Simulation summary

| Formula | Space group | Case | Method | Remark | Result |
|---|---|---|---|---|---|
| Li4NCl | R-3m | -3% biaxial strain in the (0001) plane | DFT-LDA | - | mean electronic relative permittivity 4.129 |
| hexagonal MnS (manganese sulfide) | P63/mmc, No. 194 | +3.38% shear, axes [1-100] and [0001] | SevenNet-l3i5 (machine-learned potential) | - | energy relative to the unstrained cell 1.715 meV/atom; shear stress 0.964 GPa |
| 1T-TiSe2 | P-3m1 | - | DFT-LDA | - | density of states within about 0.2 eV of the Fermi level 0.330 states/eV per atom |
| orthorhombic BrF3 (bromine trifluoride) | Cmc21, No. 36 | [001] axis strained by +3%, remaining dimensions unchanged | rev-vdW-DF2 | - | hole mass (harmonic mean over directions) 1.971 m_e; energy relative to the unstrained cell 0.685 meV/atom; uniaxial stress, positive in tension 1.169 GPa |
| hexagonal LiIr6P4 | P-6m2, No. 187 | - | DFT-LDA | - | density of states within about 0.4 eV of the Fermi level 0.383 states/eV per atom |
| In2MnFeO6 | P-6m2 | +1.12% shear strain between [0001] and [1-100] | DFT (PBE) | doubtful | density of states within about 0.2 eV of the Fermi level 0.129 states/eV per atom; spin polarisation near the Fermi level -21.19 % |
| Zn5SeTe4 | Imm2 | - | DFT (r2SCAN) | - | volume 27.3 Å³/atom |
| hexagonal Cu3S2Se | P-6m2, No. 187 | - | DFT (PBEsol) | - | density of states within about 0.4 eV of the Fermi level 0.313 states/eV per atom |
| monoclinic MgCdZn4O6 | P2/m, No. 10 | +1.6% biaxial strain in (001), no Poisson relaxation | DFT (PBE) | - | energy relative to the unstrained cell 6.206 meV/atom; mean in-plane stress, positive in tension 5.446 GPa |
| hexagonal MgHfHg6 | P-6m2, No. 187 | -2.25% [0001] uniaxial strain | DFT (r2SCAN) | - | density of states within about 0.2 eV of the Fermi level 0.435 states/eV per atom; energy relative to the unstrained cell 2.131 meV/atom; uniaxial stress, positive in tension -1.509 GPa |
| RhCuAl4 | P4/mmm | at 9 GPa | DFT (PBEsol) | - | density of states within about 0.2 eV of the Fermi level 0.431 states/eV per atom |
| Sc2InAl2N5 | R-3m | -2.4% biaxial strain in the (11-20) plane | PET-MAD-S 1.6 (machine-learned potential) | - | volume 10.0 Å³/atom |
| trigonal ordered Ge0.25Si0.75O2 | P3, No. 143 | +2.4% isotropic strain within the (0001) plane | PET-OMAD-S (machine-learned potential) | - | energy relative to the unstrained cell 3.473 meV/atom; mean in-plane stress, positive in tension 1.354 GPa |
| Mo4Se7S | - | sheet | MS2 | doubtful | electron affinity 3.86 eV |
| rhombohedral ordered Bi2Se0.5Te2.5 | R-3m, No. 166 | - | rev-vdW-DF2 | - | volume 33.8 Å³/atom |
| orthorhombic Ba2ScNbO6 | Pmm2, No. 25 | - | DFT (r2SCAN) | - | volume 14.2 Å³/atom |